r²SCAN+rVV10 gives C17H11N3 in #2 a minimum C–H interatomic distance of 1.08 Å, a minimum C–N interatomic distance of 1.28 Å and a distance between nearest carbon atoms of 1.38 Å.

r²SCAN+rVV10 gives Tl4GeS4 in Cc a minimum Ge–S interatomic distance of 2.21 Å and a minimum Tl–S interatomic distance of 2.93 Å.

DFT-r2SCAN gives Zr3Ir2AuZn3 in #189 a minimum Au–Zn interatomic distance of 2.62 Å, a minimum Ir–Zn interatomic distance of 2.69 Å and a minimum Zr–Ir interatomic distance of 2.79 Å.

DFT-r2SCAN gives MgGeP in #166 a minimum Ge–P interatomic distance of 2.33 Å and a minimum Mg–P interatomic distance of 2.50 Å.

r²SCAN+U predicts that RbNiAsF6 in #143 has a minimum As–F interatomic distance of 1.91 Å, a minimum Ni–F interatomic distance of 1.94 Å and a minimum Rb–F interatomic distance of 2.73 Å.

DFT-r2SCAN predicts that Eu2GeRuO8 in #1 has a minimum Ge–O interatomic distance of 1.75 Å, a minimum Ru–O interatomic distance of 1.76 Å and a minimum Eu–O interatomic distance of 2.33 Å.

DFT-r2SCAN gives LaMn2AsN2 in P21/m a minimum Mn–N interatomic distance of 1.81 Å, a minimum Mn–As interatomic distance of 2.39 Å and a minimum La–N interatomic distance of 2.42 Å.

DFT-r2SCAN gives Zr2WPd in #123 a minimum Zr–W interatomic distance of 2.86 Å and a minimum Zr–Pd interatomic distance of 2.92 Å.

r²SCAN+rVV10 predicts that K2Li2NpSe4 in #12 has a minimum Li–Se interatomic distance of 2.52 Å, a minimum Np–Se interatomic distance of 2.82 Å and a minimum K–Se interatomic distance of 3.36 Å.

r²SCAN+rVV10 predicts that C22H26Cd2N8O18 in P-1 has a minimum O–H interatomic distance of 0.97 Å, a minimum C–H interatomic distance of 1.08 Å, a minimum O–N interatomic distance of 1.22 Å, a minimum C–O interatomic distance of 1.25 Å, a minimum C–N interatomic distance of 1.31 Å and a distance between nearest carbon atoms of 1.39 Å.

DFT-r2SCAN gives Y2Mg17 in R-3m a distance between nearest magnesium atoms of 2.90 Å and a minimum Y–Mg interatomic distance of 3.49 Å.

DFT-r2SCAN predicts that Cu4Zn5 in #139 has a distance between nearest copper atoms of 2.54 Å and a minimum Cu–Zn interatomic distance of 2.55 Å.